(010) orthorhombic zirconium zinc silicide Zr2ZnSi surface (Amm2), 5.7 Å thick film
functional: rev-vdW-DF2
DOS within ~0.2 eV of EF: 1.082 states/eV per atom

tetragonal Zr4NbGa3 intermetallic (I4/mcm), (101) facet, 4.7 Å thick film
functional: HSE06
DOS within ~0.2 eV of EF: 0.637 states/eV per atom

monoclinic Co3Ag2Al intermetallic (C2/m), (100) facet, 12.2 Å thick film
functional: WC
DOS within ~0.2 eV of EF: 0.938 states/eV per atom
spin polarization ratio near the Fermi energy: -60.62 %
largest local magnetic moment (spin contribution): 1.705 Bohr magnetons

(110) cubic palladium nickel antimonide PdNiSb surface (F-43m), 4.1 Å thick film
functional: r2SCAN
DOS within ~0.2 eV of EF: 0.666 states/eV per atom